With r2SCAN, we obtain for Mg4CdHgTe6 (space group P1) an atomic volume of 34.2 Å³/atom.